Computed values

According to r²SCAN+rVV10, Mo$_{i}$ in ordered GeSe$_{0.75}$S$_{0.25}$ (space group P-1) (ordered alloy) has a closest molybdenum–sulfur distance, charge state +3 of 2.41 Å and a closest molybdenum–germanium distance, charge state -2 of 2.46 Å.